Simulation summary

CrY3O6 in No. 148 was studied in r²SCAN+U, where its high-frequency edge of the phonon DOS equals 653 cm⁻¹, its highest Γ-point LO phonon wavenumber equals 641 cm⁻¹, its average phonon frequency equals 343 cm⁻¹, its Debye temperature ΘD based on the mean phonon frequency ⟨ω⟩ equals 658 K, its maximum phonon gap equals 9 cm⁻¹ and its ZPE equals 63.8 meV atom⁻¹.